First-principles data

Within DFT (r2SCAN), Ruddlesden–Popper NaNdTiO₄ [P4/nmm] is found to have an average volume per atom of 12.9 A^3/atom. Within r2SCAN+rVV10, Be₃AsP [I2₁2₁2₁] is found to have an average volume per atom of 13.8 A^3/atom.